When the (201) surface of Zn4P2S (space group P43212) is calculated with r2SCAN+rVV10 (remark: perhaps lowered by a distortion), the surface energy is 0.8 J/m². We ran r2SCAN+rVV10 on As1 Ge1 Sb1 Se5 (space group P2$_{1}$) and found that its energy of formation is -0.2 eV per atom. We ran r²SCAN on Cs1 Fe2 P4 (space group Fddd) and found that its volume is 19 Å³ per atom. When Mn1 Ta1 (space group Pm$\bar{3}$m) is calculated with GGA-PBEsol, the net moment is 0.0 μB per atom.